Computed values

[HSE] hexagonal Co5Mo (10-10) surface (P-62m, hexagonal), slab thickness = 7.5 Å: net magnetic moment = 1.55 μB per atom
[SOGGA] B2 iron monosilicide, vanadium incorporated on the silicon sublattice, 1 in every 16 substituted (remark: doubtful: the average over energy may be far from the value at the Fermi level itself, and can even change the other way): density of states within about 0.4 eV of the Fermi level = 0.678 states/eV per atom
[HSE] tetragonal MoNb2Hf (P4/mmm, tetragonal): computed band gap = 0.00 eV
[GGA-PBEsol] rhombohedral Zr2NaAsTe2 (R-3m, rhombohedral): elastic constant C33 = 82.18 GPa, elastic constant C44 = 31.14 GPa, Poisson's ratio (Hill average) = 0.269, longitudinal speed of sound in a polycrystal = 4.017 km/s, transverse speed of sound in a polycrystal = 2.258 km/s, elastic Debye temperature = 257.7 K
[r²SCAN] SrNiGe3 (I4mm), (100) surface, 6.5 Å film: work function = 3.88 eV
[DFT-LDA] CoC4N2H4Cl2, neutral N-on-C antisite in a sheet, 26-atom cell (remark: doubtful): work function = 4.70 eV
[HSE] monoclinic SnTi2ZrZn2O10 (Cm, monoclinic) (remark: doubtful): mean electron effective mass = 3.72 electron masses
[HISS+SOC] monoclinic MgLiCl2Br (P21/m, monoclinic): computed smallest direct gap = 6.670 eV, hole mass (harmonic mean over directions) = 1.306 m_e
[DFT-LDA] rhombohedral Ti2NAs (11-20) surface (R3m, rhombohedral), slab thickness = 9.4 Å (remark: doubtful: it includes the strain energy of another functional's geometry): surface energy = 2.28 J/m²
[DFT-LDA] tetragonal Au3Pd4Ti4 (001) surface (I4/mmm, tetragonal), slab thickness = 15.7 Å: work function = 4.94 eV
[r²SCAN] Mg2GeO4 (Pbam), (010) surface, 13.5 Å film: electron affinity = 2.72 eV
[MACE-MPA-0 (machine-learned potential)] monoclinic Zn4Ca3SrO8 (Pm, monoclinic): volume = 12.9 Å³ per atom
[vdW-DF2] tetragonal PdPt4Fe (P4/mmm, tetragonal): net magnetic moment = 0.61 μB per atom
[HISS] monoclinic Ga4Ag2Sc3 (C2/m, monoclinic): density of states within about 0.2 eV of the Fermi level = 0.389 states/eV per atom
[HSE] monoclinic strontium zirconate (001) surface (C2/c, monoclinic), slab thickness = 8.3 Å: mean distance to the nearest neighbour = 2.066 Å, distance between the film's outermost nuclei = 7.596 Å, shortest distance between two atoms = 1.933 Å
[r²SCAN] tetragonal ScY4La4 (001) surface (I4/mmm, tetragonal), slab thickness = 7.6 Å: surface energy = 0.89 J/m²
[r2SCAN+rVV10] Mg2Cd3HgTe6 (P3m1), In substituting for Hg, 1 in 4 (remark: doubtful: the moment doesn't fit the electron count, so bands are partly filled on this k-mesh): net spin moment of the cell = 0.618 μB, largest spin moment on one atom = 0.121 μB
[SG4] BaGe3 (I4/mmm), neutral N interstitial, 32-atom cell, from the pure elements (remark: doubtful: it includes the strain energy of another functional's geometry): formation energy = 0.89 eV
[optB88-vdW] orthorhombic InRh4Sr2As3 (C222, orthorhombic), gold incorporated on the rhodium sublattice (Au_Rh) (site 2 of 3), 1 in every 12 substituted (remark: doubtful: it includes the strain energy of another functional's geometry): substitution energy = 0.80 eV
[r²SCAN] tetragonal HfLa4As5 (100) surface (I4, tetragonal), slab thickness = 4.7 Å: work function = 3.14 eV
[SevenNet-0 (machine-learned potential)] Zr4InC2S (P-6m2), (11-20) surface, 6.7 Å film: surface energy = 1.63 J/m²
[HSE] CuPt6Co5, thin (010)-oriented layer, thickness ≈ 11 Å, indexed as {110} in the underlying tetragonal cell: computed band gap = 0.00 eV
[r²SCAN] monoclinic ordered Ta0.125Nb1.875C (Cm, monoclinic): lattice constant a = 9.949 Å, lattice constant b = 6.188 Å, lattice constant c = 10.96 Å
[optB88-vdW] monoclinic Ta2PtTe6 (C2/m, monoclinic) (remark: doubtful: it includes the strain energy of another functional's geometry): formation energy = -0.31 eV per atom